[RPBE//rev-vdW-DF2] CH3 adsorbed on Hf/N-terminated HfN(100), 1.03 nm² of surface per periodic cell (remark: not checked against measurements): mean adsorption energy per adsorbate (negative if bound) (1.0 per nm²) = -2.18 eV, mean adsorption energy per adsorbate (negative if bound) (2.9 per nm²) = -2.15 eV, mean adsorption energy per adsorbate (negative if bound) (4.9 per nm²) = -2.12 eV, mean adsorption energy per adsorbate (negative if bound) (5.8 per nm²) = -2.01 eV, mean adsorption energy per adsorbate (negative if bound) (7.8 per nm²) = -1.82 eV, mean adsorption energy per adsorbate (negative if bound) (8.8 per nm²) = -1.70 eV
[RPBE//rev-vdW-DF2] Si-terminated NbSi2(10-12) with an adlayer of CO, 1.53 nm² of surface per periodic cell (remark: not checked against measurements; the surface itself rearranges; at best metastable in rev-vdW-DF2; a forced packing, past saturation): mean adsorption energy per adsorbate (negative if bound) (13.7 per nm²) = -0.01 eV
[rev-vdW-DF2] NO adsorbed on Co/Si-terminated CoSi2(110), 1.21 nm² of surface per periodic cell (remark: not checked against measurements; the surface itself rearranges): mean adsorption energy per adsorbate (negative if bound) (10.7 per nm²) = -2.00 eV, mean adsorption energy per adsorbate (negative if bound) (11.5 per nm²) = -1.84 eV
[rev-vdW-DF2] Al-terminated Al3Ta(110) with an adlayer of CO, 1.4 nm² of surface per periodic cell (remark: not checked against measurements): mean adsorption energy per adsorbate (negative if bound) (12.9 per nm²) = -0.67 eV